First-principles data

Q: What does r²SCAN give for an In atom (bonded to 6 O; 3.24 Å from the defect) at an O vacancy (charge +2; the missing O was bonded to 3 In; nearest metals In at 2.0 Å, In at 2.3 Å, In at 2.7 Å, In at 3.2 Å and In at 3.3 Å) in a-InZnO (In:Zn = 5:1) (remark: not checked against measurements; a learned potential made the glass; without the cell's charged background, about 0.2 eV higher per unit of positive charge; with the core hole its sign may differ)?
A: The In 1s binding energy shift without final-state effects, relative to the In average in the defect-free film is -0.19 eV and the defect-induced initial-state shift in the In 1s binding energy of the same atom is 0.24 eV.

Q: What does r²SCAN give for an In atom (bonded to 4 O; to 5 O without the defect; 3.23 Å from the defect) at interstitial H (charge +1; as a hydroxyl; nearest metals Zn at 2.3 Å, Ga at 2.4 Å, Ga at 2.7 Å, Zn at 2.9 Å and Zn at 3.1 Å) in a-In–Ga–Zn–O with cation ratio In:Ga:Zn = 1:1:2 (remark: not checked against measurements; a learned potential made the glass; includes a lasting rearrangement of the glass; without the cell's charged background, about 0.2 eV higher per unit of positive charge; with the core hole its sign may differ)?
A: The In 1s binding energy shift without final-state effects, relative to the In average in the defect-free film is 0.47 eV and the defect-induced initial-state shift in the In 1s binding energy of the same atom is 0.31 eV.

Task: estimate the r²SCAN result for an In atom (with a share of the trapped electrons; neighbours O at 2.11, 2.18, 2.18 and 2.46 Å; nearest metal In at 2.84 Å; 4.25 Å from the defect) at interstitial H (charge -1; as a hydroxyl; nearest metals Zn at 2.4 Å, Zn at 2.5 Å, In at 2.6 Å, Zn at 3.0 Å and Ga at 3.4 Å) in amorphous InGaZnO4 (remark: not checked against measurements; a learned potential made the glass; metals trap two of the electrons, and in HSE06 such forms are almost never as stable as charge +1; without the cell's charged background, about 0.2 eV higher per unit of positive charge; with the core hole its sign may differ).
Answer: In 1s binding energy shift without final-state effects, relative to the In average in the defect-free film 0.12 eV and defect-induced initial-state shift in the In 1s binding energy of the same atom 0.08 eV

Task: estimate the r²SCAN result for an In atom (bonded to 5 O; 3.83 Å from the defect) at an O vacancy holding one H (charge +1; as H on metal; the missing O was bonded to 1 In and 3 Zn; nearest metals In at 2.0 Å, Zn at 2.1 Å, Zn at 2.2 Å, Zn at 2.7 Å and Zn at 3.2 Å) in a-In–Ga–Zn–O with cation ratio In:Ga:Zn = 3:1:1 (remark: not checked against measurements; a learned potential made the glass; without the cell's charged background, about 0.2 eV higher per unit of positive charge; with the core hole its sign may differ).
Answer: In 1s binding energy shift without final-state effects, relative to the In average in the defect-free film 0.13 eV and defect-induced initial-state shift in the In 1s binding energy of the same atom -0.04 eV

Task: estimate the r²SCAN result for an In atom (bonded to 6 O; 3.71 Å from the defect) at an O vacancy holding two H (charge +2; as one H on metal and a hydroxyl; the missing O was bonded to 4 In; nearest metals In at 2.1 Å, In at 2.3 Å, In at 2.6 Å, In at 2.6 Å and In at 3.3 Å) in a-In–Ga–Zn–O with cation ratio In:Ga:Zn = 4:2:3 (remark: not checked against measurements; a learned potential made the glass; without the cell's charged background, about 0.2 eV higher per unit of positive charge; with the core hole its sign may differ).
Answer: In 1s binding energy shift without final-state effects, relative to the In average in the defect-free film 0.19 eV and defect-induced initial-state shift in the In 1s binding energy of the same atom 0.12 eV

Q: What does r²SCAN give for an In atom (bonded to 6 O; 2.95 Å from the defect) at interstitial H (charge -1; as a hydroxyl; nearest metals In at 2.6 Å, In at 2.6 Å, Ga at 2.6 Å, In at 3.0 Å and In at 3.1 Å) in amorphous In-Ga-Zn oxide (In:Ga:Zn = 2:1:1) (remark: not checked against measurements; a learned potential made the glass; it may ionize in a larger cell; metals trap two of the electrons, and in HSE06 such forms are almost never as stable as charge +1; includes a lasting rearrangement of the glass; without the cell's charged background, about 0.2 eV higher per unit of positive charge; with the core hole its sign may differ)?
A: The In 1s binding energy shift without final-state effects, relative to the In average in the defect-free film is 0.14 eV and the defect-induced initial-state shift in the In 1s binding energy of the same atom is -0.04 eV.

Q: What does r²SCAN give for an In atom (bonded to 6 O; 2.26 Å from the defect) at an O vacancy holding one H (charge +1; as H on metal; the missing O was bonded to 3 In and 1 Zn; nearest metals Zn at 2.2 Å, In at 2.2 Å, In at 2.3 Å, In at 2.3 Å and Zn at 3.4 Å) in a-InZnO (In:Zn = 2:1) (remark: not checked against measurements; a learned potential made the glass; without the cell's charged background, about 0.2 eV higher per unit of positive charge; with the core hole its sign may differ)?
A: The In 1s binding energy shift without final-state effects, relative to the In average in the defect-free film is -0.10 eV and the defect-induced initial-state shift in the In 1s binding energy of the same atom is -0.07 eV.

Task: estimate the r²SCAN result for an In atom (bonded to 5 O; to 6 O without the defect; 2.29 Å from the defect) at an O vacancy (charge +2; the missing O was bonded to 4 In; nearest metals In at 2.3 Å, In at 2.4 Å, In at 2.4 Å, In at 2.8 Å and In at 3.4 Å) in a-In–Ga–Zn–O with cation ratio In:Ga:Zn = 10:1:1 (remark: not checked against measurements; a learned potential made the glass; without the cell's charged background, about 0.2 eV higher per unit of positive charge; with the core hole its sign may differ).
Answer: In 1s binding energy shift without final-state effects, relative to the In average in the defect-free film 0.25 eV and defect-induced initial-state shift in the In 1s binding energy of the same atom 0.32 eV